compound	space group	system	expt.	method	remark	result
BaAlNbO5	#15	Al monovacancy (V_Al), optimal growth conditions for forming the defect	-	r2SCAN with HSE06 band edges	-	defect formation energy of the +3 charge state for E_F at the valence band edge -1.31 eV; defect formation energy of the +2 charge state for E_F at the valence band edge 0.02 eV; defect formation energy of the 0 charge state for E_F at the valence band edge 3.62 eV; defect formation energy of the -1 charge state for E_F at the valence band edge 5.28 eV; defect formation energy of the -3 charge state for E_F at the valence band edge 8.70 eV
NbS0.5Se1.5	#194	random alloy	-	r2SCAN+rVV10	-	formation energy from the elements -1.06 eV atom⁻¹
bromellite (beryllium oxide)	-	vacancy–vacancy complex (V_O–V_Be)	-	DFT-HSE06	v_Be–v_O(-4) is lower with its parts further apart; v_Be–v_O(-4) may not be converged	total spin moment for q = -4 0 Bohr magnetons
rutile tin dioxide	#136	Zn–Zn complex (Zn_Sn–Zn_Sn)	-	DFT-HSE06	the host may rearrange around Zn_Sn–Zn_Sn(-1); the host may rearrange around Zn_Sn–Zn_Sn(-2)	(−/2−) charge transition level above the VBM 1.66 eV; (−/2−) charge transition level below the CBM 1.18 eV
Ba2ZnBi2	#72	Al incorporated on the Zn sublattice (Al_Zn)	-	DFT-HSE06	-	(+/0) charge transition level above the VBM 0.53 eV; (+/0) charge transition level below the CBM 0.02 eV
forsterite (magnesium orthosilicate)	-	Al incorporated on the Mg sublattice (Al_Mg), Wyckoff 4c, x = 0.22, y = 0.25, z = 0.49, in the chemical potential limit that most favors the defect	-	r2SCAN with HSE06 band edges	-	E_form (E_F at midgap) -0.26 eV
Pt2SnS6	C2/m	interstitial Pt	-	r2SCAN+rVV10 with HSE06 band edges	-	zero-phonon energy for electron capture at a centre of charge +1 0.97 eV; reorganization energy for electron capture by the q = +1 defect 0.25 eV; free-to-bound emission peak (radiative electron capture, initial q = +1) 0.71 eV; luminescence band width at 300 K for capture of an electron by the defect with charge +1 0.27 eV
HgCdS2	#33	native S interstitial (S_i)	-	DFT-HSE06	further charges may be stable	(2+/0) charge transition level above the VBM 0.57 eV; (2+/0) charge transition level below the CBM 0.76 eV
wurtzite AlN	P63mc	Zn on Al's site	AlN (wurtzite, P63mc): defect level above the valence band = 740 meV (film, for Zn, acceptor, photoluminescence)	DFT-r2SCAN	-	(+/0) charge transition level above the VBM -0.14 eV; (0/−) charge transition level above the VBM 0.55 eV
Y0.375Gd0.625AlO3	#62	random alloy	-	DFT-HSE06	-	computed bandgap energy 7.00 eV
NiHg4	#229	(110)-oriented surface, outermost layer a half-occupied layer of Hg, subsurface NiHg2	-	DFT-r2SCAN	-	γ_surf 0.68 J m-2
strontium orthostannate	#64	(110)-oriented surface, outermost layer O, subsurface O and Sr, from the bulk band edges	-	DFT-r2SCAN	-	ionisation energy 5.93 eV
MgZnSe2	Pmn21	Pr on Zn's site	-	r2SCAN+rVV10 with HSE06 band edges	-	number of unpaired non-4f electrons (q = +1) 0.00; number of unpaired non-4f electrons (q = 0) 1; number of unpaired non-4f electrons (q = -1) 0.00
calcium metagermanate wollastonite	-	N incorporated on the O sublattice (N_O), atomic position 2i: 0.26, 0.32, 0.27	-	DFT-HSE06	-	PL band width W(300 K) for hole capture by the -1 state 0.73 eV
Ca3Zn3Te2O12 garnet	-	Te-on-Zn antisite defect (Te_Zn)	-	r2SCAN with HSE06 band edges	further charges may be stable	(4+/2+) charge transition level above the VBM 0.88 eV; (4+/2+) charge transition level below the CBM 3.35 eV; (2+/+) charge transition level above the VBM 2.96 eV; (2+/+) charge transition level below the CBM 1.27 eV; (+/0) charge transition level above the VBM 3.45 eV; (+/0) charge transition level below the CBM 0.78 eV
Sc3InO	Pm-3m	(111) surface, ending in Sc3In over O	-	DFT-r2SCAN	-	workfunction 3.87 eV
SnVO(PO4)	#2	(001)-oriented surface, outermost layer SnO, subsurface O, from the bulk band edges	-	DFT-HSE06	-	ionisation energy 5.30 eV
zircon-type ZrSiO4	-	Y–La complex (Y_Zr–La_Zr)	-	DFT-HSE06	a lower state of La_Zr–Y_Zr(+1) may be missing	complex binding energy (isolated defects minus complex) for La_Zr^{•} + Y_Zr^{×} -> (La_Zr–Y_Zr)^{•} 0.26 eV
C4H4BrN2NaO3	C2/c	H vacancy, site 8f at 0.21 0.04 0.23, in equilibrium with the phases into which the crystal would decompose	-	r2SCAN+rVV10 with HSE06 band edges	-	E_form (E_F at midgap) 0.28 eV
HfO2	Pca21	La on Hf's site next to Y on Hf's site	-	DFT-HSE06	the host may rearrange around La_Hf–Y_Hf(+2); the host may rearrange around La_Hf(+2); the host may rearrange around Y_Hf(+1)	complex binding energy (isolated defects minus complex) for Fermi level at the host's own trapped hole's level 0.59 eV
Co6GaAl5	Cmmm	(001) surface, ending in half a plane of GaAl2 over 3 Co	-	DFT-r2SCAN	-	magnetic moment within the atomic spheres of the uppermost Co atoms 1.10 Bohr magnetons
BaCuV2O7	#62	(100)-oriented surface, outermost layer Ba, subsurface 2 O	-	DFT-r2SCAN	-	computed E_g(surface) 1.28 eV
BaCu2SnS4 (CBTS)	P3121	Ho at the Cu position	-	r2SCAN with HSE06 band edges	further charges may be stable; 4f levels left out	(2+/0) charge transition level above the VBM 0.92 eV; (2+/0) charge transition level below the CBM 0.68 eV; (0/2−) charge transition level above the VBM 1.51 eV; (0/2−) charge transition level below the CBM 0.09 eV
Sr5Nb4O15	#165	(01-11)-oriented surface, outermost layer SrO2 (out of SrO3), subsurface O (out of SrO3) and O, from the bulk band edges	-	DFT-HSE06	-	E_vac − E_CBM 1.85 eV
barylite-1O (BaBe2Si2O7)	-	Si monovacancy (V_Si), optimal growth conditions for forming the defect	-	r2SCAN with HSE06 band edges	further charges may be stable	defect formation energy of the +2 charge state for E_F at the valence band edge 2.01 eV; defect formation energy of the +1 charge state for E_F at the valence band edge 3.64 eV; defect formation energy of the 0 charge state for E_F at the valence band edge 5.79 eV; defect formation energy of the -1 charge state for E_F at the valence band edge 8.88 eV; defect formation energy of the -2 charge state for E_F at the valence band edge 12.10 eV; defect formation energy of the -3 charge state for E_F at the valence band edge 16.29 eV
2H-molybdenum disulphide	-	S monovacancy (V_S)	-	DD-RSH-CAM	-	zero-phonon energy for hole capture at a centre of charge -1 0.81 eV; Franck–Condon shift for hole capture at charge -1 0.10 eV; mean phonon energy ħω for hole capture at q = -1 28 meV; lower limit of the Huang-Rhys parameter for hole capture at q = -1 3.7; classical barrier for nonradiative hole capture in charge state -1 1.18 eV; luminescence peak if a centre of charge -1 captures a hole radiatively 0.70 eV
4H-silicon carbide	-	Sc–Ga complex (Sc_Si–Ga_Si)	-	DFT-r2SCAN	-	(0/−) charge transition level above the VBM 0.11 eV; (−/2−) charge transition level above the VBM 0.93 eV
MgZnPtO4	#74	(001)-oriented surface, outermost layer Zn, subsurface 2 O, from the bulk band edges	-	DFT-HSE06	-	E_vac − E_CBM 2.94 eV
Pb2NbO2(SeO3)2Cl	#4	(100)-oriented surface, outermost layer O, subsurface Se, from the bulk band edges	-	DFT-HSE06	-	E_vac − E_CBM 3.89 eV
CdIn4P4Se	R3m	Li on Cd's site, in the growth that favours it most	-	r2SCAN+rVV10 with HSE06 band edges	-	defect formation energy of the 0 charge state for E_F at the valence band edge 1.17 eV; defect formation energy of the -1 charge state for E_F at the valence band edge 1.23 eV
chromium vanadate-III	-	(010)-oriented surface, outermost layer a half-occupied layer of Cr, subsurface 2 O	-	r2SCAN+U	-	change in distance of the outermost Cr atoms from the slab midplane on relaxation -1.31 Å
PZT 75/25	#1	Al incorporated on the Ti sublattice (Al_Ti), optimal growth conditions for forming the defect	-	r2SCAN with HSE06 band edges	further charges may be stable	defect formation energy of the -1 charge state for E_F at the valence band edge 1.93 eV